crystal & symmetry & case & method & remark & ionization potential [eV] \\
\hline
Ga$_{2}$AlAs$_{3}$ & P3m1, no. 156 & (11-20) surface, 10.2 Å film & DFT (PBE) & - & 5.07 \\
Al$_{3}$PAs$_{2}$ & P3m1, no. 156 & (11-20) surface, 4.0 Å film & DFT (PBE) & - & 5.76 \\
CuPt-ordered InGaP2 & R3m & (11-20) surface, 4.0 Å film & PBE0@PBE & - & 6.32 \\
WSSe & - & neutral $\mathrm{V_{Se}}$ center in a sheet, 36-atom cell & DFT (PBE) & doubtful & 5.12 \\
In$_{3}$Al$_{2}$GaS$_{3}$Se$_{3}$ & - & two-dimensional (2D) nanosheet & PBE0@PBE & doubtful & 6.53 \\
LaCuOSe & P4/nmm, no. 129 & (1 0 0) surface, 8.0 Å film & HSE06 hybrid DFT & - & 4.20 \\
GeS2 & - & neutral Ge vacancy in a sheet, 36-atom cell & HSE06 hybrid DFT & - & 6.63 \\
Bi$_{2}$InSbTe$_{6}$ & - & neutral $\mathrm{V_{Te}}$ center (next to 1 Bi and 2 Sb) in a sheet, 20-atom cell & LAK & doubtful & 4.58 \\
InTe & P6$_{3}$/mmc, no. 194 & two-dimensional (2D) nanosheet, 2 layers & PW91 & - & 5.08 \\
3C-SiC & F-43m, no. 216 & (1 1 0) surface, 12.4 Å film, hydrogen-capped & r2SCAN meta-GGA & - & 5.27 \\
MgZn3O4 & Amm2 & (010) surface, 11.7 Å film & AM05 & - & 5.27 \\
1T-PtS$_{2}$ & - & two-dimensional (2D) nanosheet, 1 layer & HSE06@PBE & - & 6.99 \\